r²SCAN run on diamond (Fd-3m) with N on 0.781% of the C sites (1.4×10²¹ cm⁻³), periodic array of neutral dopants, at the undoped r2SCAN lattice, site symmetry 3m, no spin-orbit coupling (remark: not checked against measurements) finished: total magnetic moment per dopant = 1 Bohr magnetons, N magnetic moment = 0.17 Bohr magnetons, spin magnetic moment on the atoms coordinating N = 0.41 Bohr magnetons
TASK on r²SCAN geometries run on GaN:Ge (P6₃mc) with [Ge] = 6.1×10²⁰ cm⁻³ (1.39% of N sites), periodic array of neutral dopants, at the undoped r2SCAN lattice, no spin-orbit coupling (remark: not checked against measurements) finished: total magnetic moment per dopant = 1 Bohr magnetons, Ge magnetic moment = 0.26 Bohr magnetons, spin magnetic moment on the atoms coordinating Ge = 0.15 Bohr magnetons
LAK on r²SCAN geometries run on 3C-SiC (F-43m) with Al on 6.25% of the C sites (3.0×10²¹ cm⁻³), periodic array of neutral dopants, at the undoped r2SCAN lattice, no spin-orbit coupling (remark: not checked against measurements; its carriers are neither clearly free nor bound) finished: total magnetic moment per dopant = 0.95 Bohr magnetons, Al magnetic moment = 0.14 Bohr magnetons, spin magnetic moment on the atoms coordinating Al = 0.18 Bohr magnetons
r²SCAN run on 4H-SiC (P63mc) doped with 7.6×10²⁰ cm⁻³ Al (1.56% of the C sublattice), periodic array of neutral dopants, site beside 4 Si (hexagonal), at the undoped r2SCAN lattice, site symmetry 3m, no spin-orbit coupling (remark: not checked against measurements; another form is close in energy, and other methods may prefer it) finished: total magnetic moment per dopant = 1 Bohr magnetons, Al magnetic moment = 0.14 Bohr magnetons, spin magnetic moment on the atoms coordinating Al = 0.19 Bohr magnetons
LAK on r²SCAN geometries run on InGaZnO4 (R3m) with Nb on 11.1% of the Zn sites (1.4×10²¹ cm⁻³), crystal with Ga and Zn in separate layers, periodic array of neutral dopants, at the undoped r2SCAN lattice, no spin-orbit coupling (remark: not checked against measurements) finished: total magnetic moment per dopant = 1.91 Bohr magnetons, Nb magnetic moment = 1.44 Bohr magnetons, spin magnetic moment on the atoms coordinating Nb = 0.07 Bohr magnetons
LAK on r²SCAN+rVV10 geometries run on 2H-MoSe2 (space group P63/mmc) with P replacing 1.56% of the Se atoms (5.0×10²⁰ cm⁻³), bulk layered crystal, periodic array of neutral dopants, at the undoped r2SCAN+rVV10 lattice, no spin-orbit coupling (remark: not checked against measurements) finished: total magnetic moment per dopant = 0.11 Bohr magnetons, P magnetic moment = 0.01 Bohr magnetons, spin magnetic moment on the atoms coordinating P = 0.04 Bohr magnetons
r²SCAN run on β-Ga2O3 (C2/m) with Nb on 2.5% of the Ga sites (9.5×10²⁰ cm⁻³), periodic array of neutral dopants, site beside 6 O, at the undoped r2SCAN lattice, site symmetry m, no spin-orbit coupling (remark: not checked against measurements; dopant states pin the Fermi level, so the carrier count is an estimate) finished: total magnetic moment per dopant = 1.23 Bohr magnetons, Nb magnetic moment = 0.95 Bohr magnetons, spin magnetic moment on the atoms coordinating Nb = 0.00 Bohr magnetons
r²SCAN run on SnO2:Mo (P42/mnm, 6.25% of the Sn sublattice, [Mo] = 1.7×10²¹ cm⁻³), periodic array of neutral dopants, at the undoped r2SCAN lattice, no spin-orbit coupling (remark: not checked against measurements; dopant states pin the Fermi level, so the carrier count is an estimate) finished: total magnetic moment per dopant = 1.98 Bohr magnetons, Mo magnetic moment = 1.66 Bohr magnetons, spin magnetic moment on the atoms coordinating Mo = 0.02 Bohr magnetons
LAK on r²SCAN geometries run on R3m InGaZnO4 with 25% of the In atoms replaced by Ce (3.1×10²¹ cm⁻³), crystal with Ga and Zn in separate layers, periodic array of neutral dopants, at the undoped r2SCAN lattice, no spin-orbit coupling (remark: not checked against measurements; dopant states pin the Fermi level, so the carrier count is an estimate) finished: total magnetic moment per dopant = 0.82 Bohr magnetons, Ce magnetic moment = 0.85 Bohr magnetons, spin magnetic moment on the atoms coordinating Ce = -0.05 Bohr magnetons
LAK on r²SCAN+rVV10 geometries run on 2H polytype of MoSe2 (P63/mmc) with chlorine replacing 6.25% of the selenium (2.0×10²¹ dopant atoms per cm³), bulk layered crystal, periodic array of neutral dopants, at the undoped r2SCAN+rVV10 lattice, no spin-orbit coupling (remark: not checked against measurements; its carriers are neither clearly free nor bound) finished: total magnetic moment per dopant = 0.99 Bohr magnetons, Cl magnetic moment = 0.04 Bohr magnetons, spin magnetic moment on the atoms coordinating Cl = 1.29 Bohr magnetons
r²SCAN run on β-Ga2O3 (C2/m) with Ta on 8.33% of the Ga sites (3.2×10²¹ cm⁻³), periodic array of neutral dopants, site beside 6 O, at the undoped r2SCAN lattice, no spin-orbit coupling (remark: not checked against measurements; dopant states pin the Fermi level, so the carrier count is an estimate) finished: total magnetic moment per dopant = 1.24 Bohr magnetons, Ta magnetic moment = 0.89 Bohr magnetons, spin magnetic moment on the atoms coordinating Ta = 0.01 Bohr magnetons
LAK on r²SCAN geometries run on R3m InGaZnO4 with 11.1% of the Zn atoms replaced by W (1.4×10²¹ cm⁻³), crystal with Ga and Zn in separate layers, periodic array of neutral dopants, at the undoped r2SCAN lattice, site symmetry m, no spin-orbit coupling (remark: not checked against measurements) finished: total magnetic moment per dopant = 2.06 Bohr magnetons, W magnetic moment = 1.54 Bohr magnetons, spin magnetic moment on the atoms coordinating W = 0.12 Bohr magnetons
r²SCAN run on heavily N-doped Si3Ge (P-4m2) with 2.08% substitution on the Si sublattice (7.5×10²⁰ cm⁻³), ordered alloy, periodic array of neutral dopants, site beside 4 Si, at the undoped r2SCAN lattice, site symmetry m, no spin-orbit coupling (remark: not checked against measurements) finished: total magnetic moment per dopant = 1 Bohr magnetons, N magnetic moment = 0.05 Bohr magnetons, spin magnetic moment on the atoms coordinating N = 0.24 Bohr magnetons
TASK on r²SCAN+rVV10 geometries run on 2H polytype of WSe2 (P63/mmc) with tantalum replacing 12.5% of the tungsten (2.0×10²¹ dopant atoms per cm³), bulk layered crystal, periodic array of neutral dopants, at the undoped r2SCAN+rVV10 lattice, no spin-orbit coupling (remark: not checked against measurements) finished: total magnetic moment per dopant = 0.18 Bohr magnetons, Ta magnetic moment = 0.03 Bohr magnetons, spin magnetic moment on the atoms coordinating Ta = 0.00 Bohr magnetons
r²SCAN run on heavily B-doped 4H-SiC (P6_3mc) with 2.78% substitution on the C sublattice (1.3×10²¹ cm⁻³), periodic array of neutral dopants, site beside 4 Si (quasi-cubic), at the undoped r2SCAN lattice, site symmetry 3m, no spin-orbit coupling (remark: not checked against measurements; another form is close in energy, and other methods may prefer it; its carriers are neither clearly free nor bound) finished: total magnetic moment per dopant = 0.48 Bohr magnetons, B magnetic moment = 0.08 Bohr magnetons, spin magnetic moment on the atoms coordinating B = 0.05 Bohr magnetons
HSE06 on r²SCAN geometries run on ZnO (P63mc) with Nb on 2.78% of the Zn sites (1.2×10²¹ cm⁻³), periodic array of neutral dopants, at the undoped r2SCAN lattice, site symmetry m, no spin-orbit coupling (remark: not checked against measurements; another form is close in energy, and other methods may prefer it) finished: total magnetic moment per dopant = 2.46 Bohr magnetons, Nb magnetic moment = 1.51 Bohr magnetons, spin magnetic moment on the atoms coordinating Nb = 0.09 Bohr magnetons